r2SCAN predicts that Si: silicon with 2 Al and 1 P added, and 4 Si removed, in charge state −2, structure 1ee4a6 has a total energy change from the initial state of -0.62 eV.